Task: estimate the HSE06 hybrid DFT result for Ag1 Rb1 Se1 [Pnma, no. 62].
Answer: calculated direct gap Eg^dir 2.98 eV

Q: What does r2SCAN meta-GGA give for ramsdellite TiO₂?
A: The calculated direct gap Eg^dir is 3.08 eV.
As measured, TiO2 (anatase, I41/amd) has a smallest direct gap of 3.5 eV.

Q: What does HSE06 hybrid DFT give for CaPb2P2 [P63/mmc]?
A: The calculated direct gap Eg^dir is 0.81 eV.

Task: estimate the HSE06 hybrid DFT result for Cl3 Rb1 Sn1 [Cmcm, no. 63].
Answer: calculated direct gap Eg^dir 3.29 eV

Task: estimate the HSE06 hybrid DFT result for Cl2 Mg1 [Pnma, no. 62].
Answer: calculated direct gap Eg^dir 6.61 eV and ρ 2.31 g/cc
As measured, Cl2 Mg1 (R-3m) has a band gap of 9.2 eV. As measured, Cl2 Mg1 (hexagonal, R-3m) has a density of 2.325 g/cm³ (observed).

Task: estimate the HSE06 hybrid DFT result for Bi2 O6 U1 [P-3m1, no. 164].
Answer: calculated direct gap Eg^dir 3.11 eV

Q: What does HSE06 hybrid DFT give for CsBaIrH6 [P63mc]?
A: The calculated direct gap Eg^dir is 4.58 eV.

Q: What does HSE06 hybrid DFT give for Au1 Cl1 [Cmme, no. 67]?
A: The calculated direct gap Eg^dir is 3.09 eV.